Simulation summary

Within DFT-PBE, a Hf_{Ti} center (site 1 of 2) in MoTaTi2Se8 (space group Pmm2) (on 1 of 4 sublattice sites) is found to have a density of states within about 0.4 eV of the Fermi level of 0.459 states/eV per atom.